Calculated properties

Q: What does HSE06 hybrid DFT give for Zr2Ti2CrN5(110) (No. 107) (4.4 Å film) (remark: not the ground state)?
A: The theoretical band gap is 0.00 eV.

Q: What does DFT (PBEsol) give for the point defect v_Nb^{0} (next to 8 Mn) in Nb4Mn3Fe (No. 47) (32-atom cell, from the pure elements)?
A: The ΔEf is 3.37 eV.

Q: What does DFT-LDA give for the point defect v_In^{0} (site 2 of 6) in In6P2AsSb3 (No. 25) (24-atom cell, from the pure elements) (remark: doubtful: it includes the strain energy of another functional's geometry)?
A: The ΔEf is 2.85 eV.

Task: estimate the HSE06 hybrid DFT result for TlInF3(100) (No. 139) (8.6 Å film).
Answer: average nearest-neighbor distance 2.231 Å, slab thickness d between the centres of the outermost atoms 7.015 Å and shortest interatomic distance d_min 2.003 Å

Q: What does r2SCAN meta-GGA give for Hf4RhIn(110) (No. 123) (9.1 Å film)?
A: The surface energy per unit area is 1.85 J m-2.

Task: estimate the DFT (PBEsol) result for the point defect S_P in rock-salt YP (No. 225) (1 in 16).
Answer: substitution energy -1.64 eV

Task: estimate the r2SCAN meta-GGA result for the point defect Sb_S in FeSeS (No. 14) (1 in 8).
Answer: substitution energy 1.91 eV

Q: What does r2SCAN meta-GGA give for V2MoSi(110) (No. 40) (3.8 Å film)?
A: The surface energy per unit area is 2.76 J m-2.

Q: What does DD-RSH-CAM give for Ge substituting for Al in RbAlC2O6 (R-3) (1 in 4)?
A: The theoretical largest gap near EF is 4.407 eV, the theoretical energy separation between the highest filled and lowest empty states is 3.531 eV, the total magnetization of the cell is 1 μB and the largest local spin magnetic moment μ_spin is 0.337 μB.

Task: estimate the HSE06 hybrid DFT result for Zn substituting for In (9-fold site) in La5In3O (Fmmm) (1 in 12) (remark: doubtful: the average over energy may be far from the value at the Fermi level itself, and can even change the other way).
Answer: mean density of states in a window of roughly ±0.4 eV centred on EF 0.654 states/eV per atom

Task: estimate the DFT (PBEsol) result for the point defect Hf_Nb in NbRhNi4 (No. 216) (1 in 4).
Answer: substitution energy -0.83 eV

Task: estimate the DFT (PBEsol) result for MnRh5Cu2(100) (No. 139) (5.6 Å film).
Answer: work function 4.95 eV

Q: What does sX-LDA give for Rb2CdF4(001) (No. 139) (6.9 Å film)?
A: The theoretical minimum direct energy gap is 6.859 eV.

Q: What does r2SCAN meta-GGA give for a neutral Sc-on-Sr antisite in BaSr2Sc2O6 (I4/mmm) (33-atom cell) (remark: doubtful: the result may have an error that comes from the set-up or the analysis)?
A: The average outward relaxation of the first-neighbor shell around the defect is -0.086 Å.

Q: What does DFT (PBEsol) give for a (001) film of Fe2Pd6Ag (about 8 Å thick (on the ordered crystal's own axes), with Mn for the outermost Fe)?
A: The average nearest-neighbor distance is 2.590 Å, the distance between the outermost atomic planes is 6.560 Å and the nearest-neighbour distance from a substitution site to the rest of the slab is 2.539 Å.

Q: What does DFT (PBEsol) give for the point defect v_N^{0} (site 1 of 3) in Ta3W2N5 (No. 187) (40-atom cell, from the pure elements) (remark: doubtful)?
A: The ΔEf is 1.75 eV.

Task: estimate the r2SCAN meta-GGA result for the point defect v_C^{0} (next to 2 Nb and 4 Ta) in Ta5Nb2MoC8 (No. 12) (32-atom cell).
Answer: mean density of states in a window of roughly ±0.4 eV centred on EF 0.334 states/eV per atom

Task: estimate the DFT (PBEsol) result for Ga3P2As(010) (No. 9) (5.8 Å film).
Answer: E_vac − E_CBM 4.99 eV

Q: What does HSE12s give for BaGa2Ge2(100) (No. 139) (17.8 Å film)?
A: The mean density of states in a window of roughly ±0.2 eV centred on EF is 0.323 states/eV per atom.

Q: What does HSE03 give for Ti5Si3 (No. 140)?
A: The mean density of states in a window of roughly ±0.4 eV centred on EF is 0.843 states/eV per atom.

Q: What does r2SCAN meta-GGA give for Cs2ZnCl2F3 (Cmmm) (remark: doubtful: the cell and its end members may not have kept one structure)?
A: The mixing enthalpy with respect to P4/mmm Cs2ZnF5 and P4/mmm Cs2ZnCl5 is -43.58 meV per atom.

Task: estimate the PBEsol+SOC result for the (110) surface of Li4UO5 (I4/m) (9.5 Å film).
Answer: ionization potential (IP) 5.18 eV

Task: estimate the DFT (PBEsol) result for Ca3Y3As2PS3 (No. 8).
Answer: bulk modulus B 68 GPa

Q: What does MACE-MPA-0 (machine-learned potential) give for the point defect Au_Pt in L12 Fe3Pt (1 in 8)?
A: The substitution energy is 0.88 eV.